Calculated properties

1. Ba3ZnTa2O9 (P-3m1): HSE06 calculated least direct gap 5.17 eV
2. BaAgSb (P63/mmc): HSE06 calculated least direct gap 1.03 eV
3. RbSc2NbO6 (R-3, #148): PBE0 calculated least direct gap 6.25 eV, calculated band gap with spin-orbit coupling 6.08 eV, density 3.51 g/cm³, energy above competing phases 64 meV/atom
4. Cs2CuCdInS4 (Cc, #9): HSE06 calculated least direct gap 2.52 eV
5. Ba2PrAsS2 (I4/mmm, #139): HSE06 (remark: 4f levels left out) calculated least direct gap 0.56 eV
6. RbNaAl2(CN2)4 (P4_122, #91): HSE06 calculated least direct gap 5.28 eV
7. PdSiSe3 (C2/m): HSE06 calculated least direct gap 2.08 eV
8. Na2N2O3 (P-1, #2): HSE06 calculated least direct gap 4.24 eV
9. (SF3)(BF4) (trifluorosulfonium tetrafluoroborate) (Pnma, #62): r2SCAN calculated least direct gap 6.05 eV
10. Ba2Te7O16 (C2, #5): PBE0 calculated least direct gap 4.86 eV, calculated band gap with spin-orbit coupling 4.70 eV, density 5.09 g/cm³, energy above competing phases 48 meV/atom
11. cubic germanium telluride: HSEsol calculated least direct gap 0.33 eV, calculated band gap with spin-orbit coupling 0.19 eV, density 6.49 g/cm³, energy above competing phases 30 meV/atom; vs expt.: density = 6.14 g/cm³ (halite); GeTe (R3m): optical gap = 0.5 eV
12. Ca2OCl2 (Ibam, #72): HSE06 calculated least direct gap 5.72 eV